DFT results

Hf2Rh2In [P4/mbm, No. 127] by HSEsol (remark: doubtful) => mean density of states in a window of roughly ±0.2 eV centred on EF 0.489 states/eV per atom
WPd4 [I4/m, No. 87], (001)-oriented surface, film thickness 3.8 Å by r2SCAN+SOC => mean density of states in a window of roughly ±0.2 eV centred on EF 1.029 states/eV per atom
Mo3Ru5 [P-6m2, No. 187], (11-20)-oriented surface, film thickness 6.8 Å by hybrid DFT (HSE06) => mean density of states in a window of roughly ±0.2 eV centred on EF 0.752 states/eV per atom
Ba2ZnAl2 [Immm, No. 71], (010)-oriented surface, film thickness 13.7 Å by EV93 => mean density of states in a window of roughly ±0.2 eV centred on EF 0.806 states/eV per atom
CaAu2Si2 [I4/mmm, No. 139], (100)-oriented surface, film thickness 12.9 Å by TM => mean density of states in a window of roughly ±0.2 eV centred on EF 0.388 states/eV per atom
RuIr2Si2 [P-3m1, No. 164], (10-11)-oriented surface, film thickness 11.4 Å by DFT (PBEsol) => mean density of states in a window of roughly ±0.2 eV centred on EF 0.622 states/eV per atom
ThSb [Pm-3m] by v2-sregTM => mean density of states in a window of roughly ±0.2 eV centred on EF 0.992 states/eV per atom, Fermi-surface average of vF 4.015 10⁵ m/s
Sr2NiCu [P63/mmc], (10-10) surface, 10.8 Å film by hybrid DFT (HSE06) => mean density of states in a window of roughly ±0.2 eV centred on EF 0.471 states/eV per atom
MnS5F [P1, No. 1], isolated sheet, 1-layer by r2SCAN+rVV10 => mean density of states in a window of roughly ±0.2 eV centred on EF 0.317 states/eV per atom, spin polarisation of the electronic states near the Fermi level 33.22 %, largest single-site spin moment (m_max) 3.914 Bohr magnetons
Ti2InN [P63/mmc], (11-20) surface, 7.6 Å film by DFT (LDA) => mean density of states in a window of roughly ±0.2 eV centred on EF 0.659 states/eV per atom
Ti2Pt3Cu3 [R32, No. 155], (10-10)-oriented surface, film thickness 8.1 Å by r2SCAN+rVV10 => mean density of states in a window of roughly ±0.2 eV centred on EF 0.583 states/eV per atom
Ni2AgCuAl6 [P3m1], (11-20) surface, 6.2 Å film by hybrid DFT (HSE06) (remark: doubtful) => mean density of states in a window of roughly ±0.2 eV centred on EF 0.268 states/eV per atom
Ca8Mg2In [Imm2, No. 44], (010)-oriented surface, film thickness 8.8 Å by DFT (PBEsol) => mean density of states in a window of roughly ±0.2 eV centred on EF 0.905 states/eV per atom
FeCo4Ni8 [C2/m, No. 12], (001)-oriented surface, film thickness 10.1 Å by DFT (LDA) => mean density of states in a window of roughly ±0.2 eV centred on EF 1.379 states/eV per atom, spin polarisation of the electronic states near the Fermi level -76.12 %, largest single-site spin moment (m_max) 2.482 Bohr magnetons
Ag5Al4 [I4/mmm, No. 139], (110)-oriented surface, film thickness 12.3 Å by DFT (r2SCAN) (remark: doubtful) => mean density of states in a window of roughly ±0.2 eV centred on EF 0.267 states/eV per atom
Fe2Ge, thin film exposing the (110) face, t ≈ 11 Å, outermost Fe atoms replaced with Mn by BEEF-vdW => mean density of states in a window of roughly ±0.2 eV centred on EF 0.867 states/eV per atom, spin polarisation of the electronic states near the Fermi level -4.72 %, largest single-site spin moment (m_max) 2.237 Bohr magnetons